Simulation summary

Compound	Space group	System	Method	Remark	Result
CaScPb6	P4/mmm	-	PBEsol	-	enthalpy of formation -0.28 eV/atom
tetragonal B7NP6	I-4m2, no. 119	-	PBEsol	-	average electron effective mass 0.32 mₑ
trigonal PtZrTiS6	P3m1, no. 156	at 1 GPa	LDA	doubtful: the gap is so narrow that the bands may be crossed or inverted	computed E_g^dir 0.198 eV
ZrNbO4	R-3m	-	LAK	-	D(E) averaged from about 0.2 eV below to about 0.2 eV above E_F 1.150 states/eV per atom
tetragonal SiH8	I-4m2, no. 119	at 0.5 GPa	GLLB-SC	-	computed E_g^dir 11.96 eV
hexagonal V3N	P6_322, no. 182	-	RPA@r²SCAN	-	enthalpy of formation -0.69 eV/atom
triclinic Ga2Si4O11	P-1, no. 2	-	SCAN	-	average electron effective mass 0.51 mₑ
orthorhombic ZrSeTe	I2_12_12_1, no. 24	-	HSE06	-	lattice parameter a 6.331 angstrom; b-axis length 6.471 angstrom; c-axis length 11.36 angstrom; volumetric mass density 4.251 g/cc; average nearest-neighbor distance 2.603 angstrom; shortest Se–neighbor distance in the first coordination shell 2.529 angstrom